NbXe<sub>8</sub>I<sub>7</sub>F<sub>56</sub> (I4, tetragonal), (103) surface | r²SCAN+rVV10 (remark: perhaps lowered by a distortion) | E<sub>surf</sub> 0.14 J/m²
AlSiCN (Pmn2<sub>1</sub>, orthorhombic), (010) surface | DFT (r2SCAN) | E<sub>surf</sub> 2.34 J/m²
Pd<sub>4</sub>Pr<sub>3</sub>Ge<sub>4</sub> (Immm, orthorhombic), (121) surface | DFT (r2SCAN) | E<sub>surf</sub> 1.01 J/m²
TiSb<sub>2</sub> (titanium diantimonide) (I4/mcm, tetragonal), (112) surface | r²SCAN+rVV10 | E<sub>surf</sub> 1.07 J/m²
stannite CZGS (I-42m, tetragonal), (001) surface | r²SCAN+rVV10 | E<sub>surf</sub> 0.65 J/m²
(103) Ag2BeGeS4 surface (I-4, no. 82) | DFT (r2SCAN) | E<sub>surf</sub> 0.55 J/m²
Zr<sub>2</sub>Y<sub>2</sub>N<sub>3</sub> (C2/m, monoclinic), (31-1) surface | DFT-PBEsol | E<sub>surf</sub> 1.37 J/m²
LuSc3Mn4Si4 (Pm), (001) surface | DFT (r2SCAN) | E<sub>surf</sub> 1.85 J/m²
ScAuGe (P63mc), (10-11) surface | r²SCAN+rVV10 | E<sub>surf</sub> 1.61 J/m²
Li2MgSnS4 (Pmn21), (230) surface | r²SCAN+rVV10 | E<sub>surf</sub> 0.47 J/m²
hexagonal potassium bismuthide (P6<sub>3</sub>/mmc, hexagonal), (10-10) surface | r²SCAN+rVV10 | E<sub>surf</sub> 0.25 J/m²
Ba2ZnP2 (Ibam), (130) surface | r²SCAN+rVV10 | E<sub>surf</sub> 0.64 J/m²
Pd<sub>7</sub>B<sub>3</sub> (P6<sub>3</sub>mc, hexagonal), (10-12) surface | RPBE | E<sub>surf</sub> 1.23 J/m²
B20 AlPt, (210) surface | DFT (r2SCAN) | E<sub>surf</sub> 1.88 J/m²
half-Heusler BiPdLa, (110) surface | r²SCAN+rVV10 | E<sub>surf</sub> 1.15 J/m²
Al<sub>7</sub>Zn<sub>5</sub> (Pmm2, orthorhombic), (110) surface | DFT (r2SCAN) | E<sub>surf</sub> 0.89 J/m²
RhErP (Pnma, orthorhombic), (210) surface | DFT (r2SCAN) | E<sub>surf</sub> 1.28 J/m²
SnTi<sub>3</sub>N<sub>2</sub> (P6<sub>3</sub>/mmc, hexagonal), (10-11) surface | DFT (r2SCAN) | E<sub>surf</sub> 1.39 J/m²
In<sub>2</sub>S (indium(I) sulfide) (R-3m, rhombohedral), (10-17) surface | r²SCAN+rVV10 (remark: perhaps lowered by a distortion) | E<sub>surf</sub> 0.40 J/m²
AlMoFe<sub>2</sub> (Fm-3m, cubic), (110) surface | DFT (r2SCAN) | E<sub>surf</sub> 2.27 J/m²
monazite-type LaAsO4 (P21/c), (001) surface | DFT (r2SCAN) | E<sub>surf</sub> 0.65 J/m²
half-Heusler PdScSb, (210) surface | DFT (r2SCAN) | E<sub>surf</sub> 1.36 J/m²
AuLaO<sub>3</sub> (C2/m, monoclinic), (111) surface | DFT (r2SCAN) | E<sub>surf</sub> 0.62 J/m²
GaBaN (P4/nmm, tetragonal), (210) surface | DFT (r2SCAN) (remark: perhaps lowered by a distortion) | E<sub>surf</sub> 0.46 J/m²
rhombohedral BFO, (0001) surface | r²SCAN+rVV10 | E<sub>surf</sub> 1.23 J/m²
ZnAc (Pm-3m, cubic), (110) surface | DFT (r2SCAN) | E<sub>surf</sub> 0.75 J/m²
Re<sub>2</sub>La<sub>2</sub>Si<sub>2</sub>C (C2/m, monoclinic), (001) surface | DFT (r2SCAN) | E<sub>surf</sub> 1.00 J/m²
Mo<sub>3</sub>RbS<sub>3</sub> (P6<sub>3</sub>/m, hexagonal), (21-30) surface | DFT-PBEsol | E<sub>surf</sub> 0.23 J/m²
Cu<sub>8</sub>Ge (I4/mmm, tetragonal), (411) surface | DFT-PBEsol | E<sub>surf</sub> 1.59 J/m²
Fe<sub>3</sub>Mn (P4/mmm, tetragonal), (001) surface | DFT (r2SCAN) | E<sub>surf</sub> 1.83 J/m²
chalcopyrite ZnGeSb<sub>2</sub>, (213) surface | DFT (r2SCAN) (remark: may be polar) | E<sub>surf</sub> 0.65 J/m²
α-zirconium, (10-12) surface | r²SCAN+rVV10 | E<sub>surf</sub> 2.03 J/m²; vs experimental value: Zr (α (hcp), P63/mmc): mean surface energy 1.9 J/m²